Formula	System	Functional	Average Ag–N bond length [Å]	Mean bridged Ag-Ag distance [Å]	Shortest C···H contact between neighbouring molecules [Å]	min. intermol. H-H dist. [Å]	Shortest N···H contact between neighbouring molecules [Å]	Shortest Ag···C contact between neighbouring molecules [Å]
solid Ag2(C10H19N2)2 (C10H19N2 has SMILES CC(C)(C)N=C1CCC(C)(C)[N-]1)	molecular crystal, space group P21/c, 2 formula units per primitive cell	rev-vdW-DF2	2.099	2.680	2.80	2.23	2.82	3.70